bare TiN(100), reaction iPrOH → C3H7O* + H* (by C-H scission, with the H going to the surface's N; iPrOH = isopropanol), 1.16 nm² cell; r2SCAN+rVV10 (remark: its electronic state is in doubt); interatomic distance across the newly formed H–N bond in the relaxed product 1.03 Å
otherwise clean AlN(11-20), reaction OH* → O* + H* (decomposition of an adsorbed fragment; the group's H moves to a surface N atom that is three or more bonds from its site, and its O atom bonds to a surface Al atom that is two bonds from its site) at two bonded surface atoms (Al-OH and N-H), 1.07 nm² cell; r2SCAN+rVV10; H–N interatomic distance for the new bond in the product structure 1.03 Å; O–Al interatomic distance for the new bond in the product structure 1.87 Å
otherwise clean GaN(11-20), reaction OH* → O* + H* (decomposition of an adsorbed fragment; the group's H moves to a surface N atom that is three or more bonds from its site, and its O atom bonds to a surface Ga atom that is two bonds from its site) at two bonded surface atoms (Ga-OH and N-H), 1.14 nm² cell; r2SCAN+rVV10; H–N interatomic distance for the new bond in the product structure 1.03 Å; O–Ga interatomic distance for the new bond in the product structure 1.98 Å
amorphous Si3N4 with 4.3 NH2 and 4.3 NH per nm², reaction N-H* + Ta(NtBu)(NMe2)3 → N-Ta(NHtBu)(NMe2)3* (Ta(NtBu)(NMe2)3 = (tert-butylimido)tris(dimethylamido)tantalum), 1.16 nm² cell; r2SCAN+rVV10 (remark: its edge-sharing tetrahedra may be unusually reactive; one patch of a glass that a learned potential made; the slab has a lower form); interatomic distance across the newly formed H–N bond in the relaxed product 1.02 Å; interatomic distance across the newly formed Ta–N bond in the relaxed product 2.11 Å